DFT results

With SevenNet-l3i5 (machine-learned potential), we obtain for B4Mg11MnN12 (Cm) (dopants on nearby sites) a pairwise interaction energy ΔE_int (positive = repulsive) of -1.010 eV.
Calculations on Hg5NaS6 (P1) (dopants on nearby sites) with MS-PBEl (remark: doubtful: it includes the strain energy of another functional's geometry) yield a pairwise interaction energy ΔE_int (positive = repulsive) of -0.508 eV.